crystal, space group, method, result, expt.
NaSr2IO6, P2_1/c, r2SCAN, ρ_calc 5.14 g/cc; energy of cohesion 4.28 eV/atom, -
TlI, Fm-3m, r²SCAN+rVV10, ρ_calc 6.55 g/cc; formation energy with respect to competing phases 20 meV/atom; energy of cohesion 2.61 eV/atom, "TlI (Cmcm): cohesive energy = 425 kJ/mol (heats of formation); TlI (phase not stated): density = 7.1 g/cm³ (one of two forms listed, form not named)"